According to DFT (r2SCAN), the (2 1 0) Ga$_{2}$Zn$_{2}$Co$_{4}$Mn$_{7}$V surface (space group P$\bar{4}$2m, #111) has a surface energy σ of 2.06 J m⁻².
At the DFT (r2SCAN) level, the (510) surface of Sc4ZrAu5 (space group C2/m) shows a surface energy σ of 1.25 J m⁻².
At the r2SCAN+U level, the (10$\bar{1}$1) RhCuO$_{2}$ surface (space group P6$_{3}$/mmc, #194) shows a surface energy σ of 1.53 J m⁻².
At the DFT (r2SCAN) level, the (1 0 1) GaTl$_{2}$Ge$_{2}$Si$_{2}$BO$_{12}$ surface (space group I4$_{1}$, #80) (remark: may be polar) shows a surface energy σ of 1.02 J m⁻².